DFT results

Crystal	Symmetry	Case	Method	Result
AlFe₃	#225	Ni at the Fe position (NiFe) (next to 8 Fe), sublattice concentration 1/24	GGA-PBE	near-Fermi-level density of states (DOS, window half-width ≈ 0.4 eV) 0.996 states/eV per atom; electron spin polarization in an energy window around E_F -41.32 %; total spin moment per cell 45.9 μ_B; largest local magnetic moment (spin contribution) 2.368 μ_B
Sn2PbSi	Pmm2	-	GGA-PBEsol	near-Fermi-level density of states (DOS, window half-width ≈ 0.4 eV) 0.139 states/eV per atom